First-principles data

r2SCAN meta-GGA predicts that a neutral Zn-on-Ca antisite in Ca2MgZn3 (P63/mmc) (36-atom cell, from the pure elements) has a formation energy of 0.8 eV.